DFT results

- oxygen on a monolayer of Rh on Ru(0001), after 250 L of O2 at 200 K: r2SCAN (VASP) differential E<sub>ads</sub>(O) at final coverage -1.16 eV, mean ΔE<sub>ads</sub> per adsorbed O atom -1.84 eV
- O on Ni/Ni/Cu(111) (ε = +2%): the mean of r2SCAN and BEEF-vdW adsorption energy of oxygen at a coverage of 1/4 ML -2.50 eV, adsorption energy E<sub>ads</sub> of the O added between 1/4 and 1/2 ML -1.84 eV, adsorption energy of oxygen on increasing the coverage from 1/2 to 1 ML -0.52 eV, work-function change Δφ at 1/4 monolayer 0.82 eV, ω<sub>⊥</sub> of adsorbed O at θ = 1/4 ML 435 cm⁻¹, energy cost of switching the first and second atomic layers with O on the surface 0.00 eV per atom
- In for Ge in the film (site 15, with 5 Ti, 2 Ge and 2 Si as neighbours) at a contact of amorphous Ti0.50(Si,Ge)0.50 on Si0.5Ge0.5, wide sample 4: a tunnelling model on HSE06 + spin-orbit coupling log10 of the specific contact resistivity in Ω·cm² -8.81
- substitutional B on Si site 2 of plane 2, with 4 Si nearest neighbors, in sample 1 of an amorphous Hf<sub>0.50</sub>Si<sub>0.50</sub> contact to Si: a tunnelling model on HSE06 + spin-orbit coupling log10 of the specific contact resistivity in Ω·cm² -8.96
- a Σ5(310) grain boundary in Mo: LDA (SIESTA, unrelaxed, basis: single-ζ polarised, mesh ang: 28, reach ang: 9, transmission mesh ang: 130) specific resistance 0.611 fΩ m²
- monolayer Mo/W(110) surface with oxygen adsorbed from 1000 L of O<sub>2</sub> at 250 K: kinetic Monte Carlo on BEEF-vdW (VASP) oxygen coverage 1 ML
- As dopant occupying Si site 3 in plane 1 of an amorphous Ti<sub>0.50</sub>Si<sub>0.50</sub> contact to Si (6 Ti and 2 Si nearest neighbors, sample 11): r2SCAN (our DFT code, on VASP's structure, k points: 4) energy change on segregation from the bulk -0.86 eV, electron Schottky barrier shift Δφ<sub>Bn</sub> -0.032 eV
- Si jump along O-Si⁴⁺-O around site 18 (Si-O-Si bond angles of 144° and 154°) in Si(001)/SiO<sub>2</sub> interface model A strained by +0.7%: HSE06 (CP2K, on relaxed structures, auxiliary basis: admm-tz2p) migration energy barrier 1.99 eV